Computed values

When Pb2InSbO6 in P4/mmm is calculated with LDA, the electron effective mass is 0.32 m_e.
We ran PBE on BaTiO2S in P4/mmm and found that its electron effective mass is 0.40 m_e.
When Sr4AlNbO8 in No. 12 is calculated with PBE (remark: doubtful), the electron effective mass is 1.07 m_e.
We ran PBE on CTiO4 in No. 141 and found that its electron effective mass is 5.24 m_e.
We ran PBE+D3(BJ)+U on orthorhombic ZnSiN2 in No. 33 (+0.5% biaxial strain in the (001) plane) and found that its electron effective mass is 0.34 m_e.
We ran PBEsol on In2GaYN4 in No. 6 (at 6 GPa) and found that its electron effective mass is 0.13 m_e.
We ran PBEsol on ZrSiC2 in No. 156 (remark: doubtful) and found that its electron effective mass is 0.59 m_e.
We ran LAK on CuBiF4 in No. 166 and found that its electron effective mass is 0.90 m_e.
When Ga2Al5BN8 in No. 156 (on the lattice of In2Al5BN8) is calculated with PBE, the electron effective mass is 0.26 m_e.
We ran PBE+D3 on beta-SiC (+3% biaxial strain in the (111) plane, other dimensions held) and found that its electron effective mass is 0.30 m_e. Measurements on unstrained SiC (cubic, F-43m) find an electron mass of 0.345 m_e (average mass at X valley).
We ran PBE on B-Nb2O5 (+1.6% uniaxial strain along [010], other dimensions held) and found that its electron effective mass is 1.15 m_e. Experiment gives unstrained Nb2O5 (phase not stated) an electron mass of 3 m_e (density-of-states).
When Ga2AlP2As in No. 156 is calculated with PBEsol, the electron effective mass is 0.36 m_e.